Simulation summary

| Compound | System | Method | Remark | Result |
|---|---|---|---|---|
| bixbyite indium sesquioxide | H$_\text{i}$-Zn$_\text{In}$ complex, In site surrounded by 6 O atoms averaging 2.19 Å away, m$_{tot}$(q = +1) = 1 μB, m$_{tot}$(q = 0) = 0 μB, q = 0 not in its ground-state configuration | DD-r2SCAN | such values missed their lab check | E$_{rel}$ (q = +1, from the q = 0 geometry) 0.88 eV; Huang–Rhys factor on the q = +1 potential energy surface, starting from the q = 0 structure 28; accepting-mode phonon energy ħΩ for charge state +1, along the +1/0 configuration coordinate 26 meV; E$_{rel}$ (q = 0, from the q = +1 geometry) 1.27 eV; Huang–Rhys factor on the q = 0 potential energy surface, starting from the q = +1 structure 38; accepting-mode phonon energy ħΩ for charge state 0, along the +1/0 configuration coordinate 30 meV |
| sapphire (aluminium oxide) | Tc$_\text{Al}$ center, total magnetic moment 2 μB for q = 0 and 1 μB for q = -1 | r2SCAN | such values missed their lab check | E$_{rel}$ (q = 0, from the q = -1 geometry) 1.05 eV; Huang–Rhys factor on the q = 0 potential energy surface, starting from the q = -1 structure 12; accepting-mode phonon energy ħΩ for charge state 0, along the 0/-1 configuration coordinate 76 meV; E$_{rel}$ (q = -1, from the q = 0 geometry) 1.04 eV; Huang–Rhys factor on the q = -1 potential energy surface, starting from the q = 0 structure 12; accepting-mode phonon energy ħΩ for charge state -1, along the 0/-1 configuration coordinate 74 meV |